Calculated properties

HSE06 with spin–orbit coupling gives SrLaAsTe [R3m, no. 160] an intrinsic conductivity per unit relaxation time (σ/τ) at T = 600 K of 0.00011 ×10¹⁸ per Ω m s and an intrinsic conductivity per unit relaxation time (σ/τ) at T = 900 K of 0.0078 ×10¹⁸ per Ω m s.
r2SCAN meta-GGA gives Mn2SiSe4 [Pnma] a root-mean-square displacement of Mn along one axis at 0 K of 0.054 Å, a root-mean-square displacement of Si along one axis at 0 K of 0.049 Å and a root-mean-square displacement of Se along one axis at 0 K of 0.044 Å.
r2SCAN+U gives Ag3CrF6 [R-3c, no. 167] (remark: without LO-TO splitting) a highest Γ-point phonon frequency of 517 cm-1.
r2SCAN with spin–orbit coupling predicts that electrons in NdPdAs [P63/mmc, no. 194] (remark: The undoped crystal's own electrons and holes change the coefficient by 10 μV/K or more up to 10²¹ per cm³ at 300 K, up to 10²¹ at 600 K and up to 10²¹ at 900 K, and the second set's often at heavier doping and lower temperature too. Those values hang on the overlap, and on giving electrons and holes the same relaxation time. r2SCAN can close a real gap. In the DFT code and without spin-orbit coupling, HSE06 gives these bands no gap) has a peak τ-scaled power factor σS²/τ at 300 K of 2.9 ×10¹⁰ W/(m K² s), a peak τ-scaled power factor σS²/τ at 600 K of 10 ×10¹⁰ W/(m K² s) and a peak τ-scaled power factor σS²/τ at 900 K of 15 ×10¹⁰ W/(m K² s).